With PBE, we obtain for β-cristobalite SiO2 [I-42d] a frequency of the lowest Γ-point optical mode (negative values denote imaginary frequencies) of 123.3 1/cm, an orientationally averaged electronic relative permittivity ε_r,∞ of 2.199, a directionally averaged long-wavelength refractive index of 1.483 and a birefringence Δn (n_e − n_o) of 0.000. Measurements on SiO2 (amorphous, fused quartz) find a refractive index of 1.46 (visible). Measurements on SiO2 (quartz, P3121) find a size of the birefringence of 0.009 (approximate value). Measurements on SiO2 (α-quartz, P3121) find an electronic permittivity of 2.4.
Calculations on ordered AlP0.25Sb0.75 [P-4m2] with PET-MAD-S 1.6 (machine-learned potential) yield a frequency of the lowest Γ-point optical mode (negative values denote imaginary frequencies) of 61.99 1/cm.
Calculations on Pt6PbSi2 [P-6] with PET-OMat-S (machine-learned potential) yield a frequency of the lowest Γ-point optical mode (negative values denote imaginary frequencies) of 20.40 1/cm.
With PBE+D3, we obtain for PbSnCl6 [R3] a frequency of the lowest Γ-point optical mode (negative values denote imaginary frequencies) of 36.40 1/cm.
With PW91, we obtain for ordered In0.5Al0.5P [P-4m2] (+0.8% biaxial strain in the (001) plane) a frequency of the lowest Γ-point optical mode (negative values denote imaginary frequencies) of 101.5 1/cm.
Calculations on a 2D form of WReO6 (+1.2% biaxial strain in its plane) with PET-MAD-S 1.6 (machine-learned potential) yield a frequency of the lowest Γ-point optical mode (negative values denote imaginary frequencies) of 44.56 1/cm.
With MS2, we obtain for cubic perovskite RbPbI3 a frequency of the lowest Γ-point optical mode (negative values denote imaginary frequencies) of -26.34 1/cm.
With PET-OMAD-S (machine-learned potential), we obtain for W2MoSe9 [Cmmm] a frequency of the lowest Γ-point optical mode (negative values denote imaginary frequencies) of -99.61 1/cm.
Calculations on WNi2Al [Fm-3m] with PET-OMat-S (machine-learned potential) yield a frequency of the lowest Γ-point optical mode (negative values denote imaginary frequencies) of 139.2 1/cm.
Calculations on InAlAsP [P3m1] with MACE-MPA-0 (machine-learned potential) yield a frequency of the lowest Γ-point optical mode (negative values denote imaginary frequencies) of 67.94 1/cm.
Calculations on ZrCrN2 [P-6] with SevenNet-l3i5 (machine-learned potential) yield a frequency of the lowest Γ-point optical mode (negative values denote imaginary frequencies) of 93.36 1/cm.
Calculations on BaTe2 [I4/mcm] (+2% biaxial strain in the (001) plane, other dimensions held) with PBEsol yield a frequency of the lowest Γ-point optical mode (negative values denote imaginary frequencies) of -27.93 1/cm.
With r2SCAN, we obtain for Ge3N4 [P31c] a frequency of the lowest Γ-point optical mode (negative values denote imaginary frequencies) of 117.9 1/cm.
With PET-OMat-S (machine-learned potential), we obtain for BeSiN2 [P-6m2] a frequency of the lowest Γ-point optical mode (negative values denote imaginary frequencies) of -511.4 1/cm.
With PBE, we obtain for a 2D form of GaTe a frequency of the lowest Γ-point optical mode (negative values denote imaginary frequencies) of 40.66 1/cm.
With MACE-MPA-0 (machine-learned potential), we obtain for NbHfO4 [Cmmm] a frequency of the lowest Γ-point optical mode (negative values denote imaginary frequencies) of 63.30 1/cm.
With PBEsol, we obtain for SrPbZrTiO6 [Pmm2] (on the lattice of BaSrZrTiO6) a frequency of the lowest Γ-point optical mode (negative values denote imaginary frequencies) of -29.83 1/cm, an orientationally averaged electronic relative permittivity ε_r,∞ of 5.763 and a directionally averaged long-wavelength refractive index of 2.401.
With PW91, we obtain for ordered Ga0.5Al0.5N [R3m] (+3% biaxial strain in the (0001) plane) a frequency of the lowest Γ-point optical mode (negative values denote imaginary frequencies) of 180.0 1/cm.
With PET-OMat-S (machine-learned potential), we obtain for Ba2RuTaO6 [P4/mmm] a frequency of the lowest Γ-point optical mode (negative values denote imaginary frequencies) of 92.15 1/cm.
With PBEsol, we obtain for B1 AgBr (+1% biaxial strain in the (111) plane) a frequency of the lowest Γ-point optical mode (negative values denote imaginary frequencies) of 81.85 1/cm.
Calculations on 4H-SiC (-4.5% biaxial strain in the (0001) plane, other dimensions held) with PBEsol yield a frequency of the lowest Γ-point optical mode (negative values denote imaginary frequencies) of 185.2 1/cm and an orientationally averaged electronic relative permittivity ε_r,∞ of 7.080. When unstrained SiC (4H, P63mc) is measured, the electronic permittivity is 6.56 (in the basal plane).
Calculations on TaNb5N6 [Imm2] with SevenNet-0 (machine-learned potential) yield a frequency of the lowest Γ-point optical mode (negative values denote imaginary frequencies) of 112.2 1/cm.
With PBE, we obtain for rutile FeF2 [P42/mnm] (-0.5% uniaxial strain along [001]) (remark: doubtful) a frequency of the lowest Γ-point optical mode (negative values denote imaginary frequencies) of 83.91 1/cm.
With PET-OMat-S (machine-learned potential), we obtain for Na5YSe2S2 [P2_1] a frequency of the lowest Γ-point optical mode (negative values denote imaginary frequencies) of 40.25 1/cm.
With PET-MAD-S 1.6 (machine-learned potential), we obtain for YAl2GaN4 [Cmmm] a frequency of the lowest Γ-point optical mode (negative values denote imaginary frequencies) of -27.20 1/cm.
Calculations on hexagonal-diamond Ge [P63/mmc] (-1.2% biaxial strain in the (0001) plane) with GFN1-xTB (tight binding) yield a frequency of the lowest Γ-point optical mode (negative values denote imaginary frequencies) of 46.98 1/cm.
Calculations on Ni2Fe3 [Immm] with MEAM (force field) yield a frequency of the lowest Γ-point optical mode (negative values denote imaginary frequencies) of -48.62 1/cm.
Calculations on CaPd2As2 [I4/mmm] with SevenNet-l3i5 (machine-learned potential) yield a frequency of the lowest Γ-point optical mode (negative values denote imaginary frequencies) of 14.55 1/cm.
Calculations on ordered Ga0.75Al0.25As [P3m1] with GFN1-xTB (tight binding) yield a frequency of the lowest Γ-point optical mode (negative values denote imaginary frequencies) of 39.46 1/cm.
Calculations on TaNb5As6 [P-6m2] with PET-OMAD-S (machine-learned potential) yield a frequency of the lowest Γ-point optical mode (negative values denote imaginary frequencies) of 62.54 1/cm.
With optB88-vdW, we obtain for 1T-HfSe2 [P-3m1] (-1.5% biaxial strain in the (0001) plane) a frequency of the lowest Γ-point optical mode (negative values denote imaginary frequencies) of 89.57 1/cm.
With LDA, we obtain for Ge3Si [P3m1] (+1.5% biaxial strain in the (0001) plane) a frequency of the lowest Γ-point optical mode (negative values denote imaginary frequencies) of 53.12 1/cm.